First-principles data

Q: What does PBEsol give for AuLa2LiO2Te2 [P-4m2, No. 115]?
A: The formation energy per atom is -2.10 eV atom⁻¹.

Task: estimate the PBEsol result for Pd6Ge2S [P-62m, No. 189].
Answer: formation energy per atom -0.44 eV atom⁻¹

Task: estimate the optB86b-vdW result for Ga3Ru4Mn [R-3m, No. 166] (remark: not the ground state; doubtful: it includes the strain energy of another functional's geometry).
Answer: formation energy per atom -0.24 eV atom⁻¹

Task: estimate the PBEsol result for ZnPt2Cu [I-4m2, No. 119].
Answer: formation energy per atom -0.25 eV atom⁻¹